{"compound": "bare rutile TiO2(110)", "system": "surface Ti atom (bonded to 5 O, and to C of the adsorbate; 0.9 Å below the adsorbate-free surface's top heavy atom) beside the adsorbed product of the step AlMe3 → AlMe2* + Me*, coverage 0.87 per nm²", "method": "r2SCAN on r2SCAN+rVV10 geometries", "remark": "the product may have lower forms", "Ti Bader charge (ground state) [e]": 2.20}